Simulation summary

1. Sc5Ru4Rh in P4/mmm, (110) surface, 9.0 Å film: DFT (r2SCAN) surface energy per unit area 2.02 J/m²
2. Ti2Ru(010) surface in #63, 6.6 Å thick film: DFT (r2SCAN) surface energy per unit area 2.56 J/m²
3. Co2Pt2Cu(010) surface in #44, 3.6 Å thick film: DFT (r2SCAN) surface energy per unit area 1.89 J/m²
4. SrLaAg2Ge2(11-20) surface in #164, 6.8 Å thick film: PET-OMAD-S (machine-learned potential) surface energy per unit area 1.05 J/m²
5. Cu4Si(110) surface in #87, 11.9 Å thick film: DFT (PBEsol) surface energy per unit area 1.84 J/m²
6. RaCa2Sb2(10-11) surface in #164, 11.9 Å thick film: DFT (PBEsol) surface energy per unit area 0.40 J/m²
7. LuPtSn(10-10) surface in #189, 12.8 Å thick film: r2SCAN+SOC (remark: doubtful: it includes the strain energy of another functional's geometry) surface energy per unit area 1.43 J/m²
8. Ti2Ni2Ga in P4/mbm, (101) surface, 9.6 Å film: HSE12s (remark: doubtful: it includes the strain energy of another functional's geometry) surface energy per unit area 2.15 J/m²
9. Bi2S3 in R-3c, (0001) surface, 6.2 Å film: DFT (r2SCAN) surface energy per unit area 0.33 J/m²
10. Cd2SnGeAs4(100) surface in #82, 12.0 Å thick film: PET-OMAD-S (machine-learned potential) surface energy per unit area 0.56 J/m²
11. Ni2Zr3Ge4(010) surface in #12, 8.0 Å thick film: HSEsol (remark: doubtful: it includes the strain energy of another functional's geometry) surface energy per unit area 1.84 J/m²
12. Al2PSb in Pmc21, (110) surface, 10.6 Å film: SCAN+rVV10 (remark: doubtful: it includes the strain energy of another functional's geometry) surface energy per unit area 0.76 J/m²